DFT results

Calculations on a neutral Cd-site vacancy (V$_{\mathrm{Cd}}$) in ordered Cd$_{0.75}$Zn$_{0.25}$Te (I-42m) (4d site (0, 0.5, 0.25), under Cd-rich conditions) with r2SCAN+rVV10 yield a defect formation energy without geometry optimisation of 3.12 eV and a Δμ$_{tot}$ of 0.0 μ_B.